Simulation summary

Crystal & Symmetry & Case & Theory & Computed energy gap [eV] & expt. \\
\hline
CaSc2HfO6 & R-3 & - & hybrid DFT (HSE06) & 6.26 & - \\
Li2SrTe2 & P-3m1 & - & DD-r2SCANH & 3.72 & - \\
ScKF4 & P4/mmm & - & rev-vdW-DF2 & 4.92 & - \\
KAlSbH & R3m & (0001)-plane biaxial strain: +2% & hybrid DFT (HSE06) & 2.41 & - \\
Ga5N2As3 & Imm2 & - & LAK & 0.00 & - \\
SrZn2PtGe & I4mm & - & SG4 & 0.00 & - \\
CdZn3Se2Te2 & R3m & +1.5% uniaxial strain along [11-20] & DSH & 1.16 & - \\
TiW2NbC2 & Pm & - & TM & 0.00 & - \\
CsYSe2 & R-3m & on the lattice of CsLaSe2 & DFT (PBEsol) & 1.98 & - \\
TiRu2RhAl2 & Cmmm & -1.2% uniaxial strain along [010] & TM & 0.00 & - \\
PtGe & P3m1 & in the SnGe lattice & hybrid DFT (HSE06) & 0.00 & unstrained PtGe (B31, Pnma): band gap = 0 eV (a metal, no gap) \\
Y2PdNiAl4 & Amm2 & - & hybrid DFT (HSE06) & 0.00 & - \\
Y3TaS7 & Cmcm & - & DD-PBE0 & 1.49 & - \\
GaAl5N6 & P3m1 & - & hybrid DFT (HSE06) & 4.10 & - \\
AlBAs2 & P-4m2 & (001)-plane biaxial strain: +0.5% & WC & 0.63 & - \\
CaO & - & (111)-plane biaxial strain: +1.6% & DFT (PBEsol) & 3.50 & unstrained CaO (Fm-3m): band gap = 7.0 eV \\
Sr4SbPBr2 & I-4m2 & under an applied pressure of 4 GPa & DFT (r2SCAN) & 1.06 & - \\
MgCd2HgTe4 & Pm & at 4 GPa & GLLB-SC & 1.41 & - \\
CaCuSn & P4/nmm & - & DFT (r2SCAN) & 0.00 & - \\
In3Al2N4Sb & Imm2 & - & hybrid DFT (HSE06) & 0.00 & - \\
WRuCu2 & Amm2 & - & TM & 0.00 & - \\
Hf2RhAg3 & P4mm & - & r2SCAN+rVV10 & 0.00 & - \\
AlGaNAs & Pmc2_1 & - & HISS & 1.07 & - \\
ordered CsLiCdTe1.5Se0.5 & C2 & - & hybrid DFT (HSE06) & 2.38 & - \\
NaLiH6PtO6 & P3 & - & DSH & 6.87 & - \\
ecandrewsite (ZnTiO3) & - & (0001)-plane biaxial strain: +1.2% & LDA+U & 3.26 & unstrained ZnTiO3 (R-3): band gap = 3.1 eV \\
SnH4 & C2/c & under an applied pressure of 2 GPa & DFT (LDA) & 3.75 & - \\
TeP2O6F2 & P-3 & +1% biaxial strain in (0001), no Poisson relaxation & HSE06+D3 & 5.06 & - \\
Pb2CdS2Se & Cm & +3% biaxial strain in the (001) plane, other dimensions held & LC-ωPBE+SOC & 5.06 & - \\
BaNiCu & P-6m2 & - & hybrid DFT (HSE06) & 0.00 & - \\
LaLiSTe & R-3m & - & DFT (LDA) & 2.02 & - \\
Ca4H6BrCl & C2/m & +1.5% biaxial strain in (010), no Poisson relaxation & HLE16 & 2.10 & - \\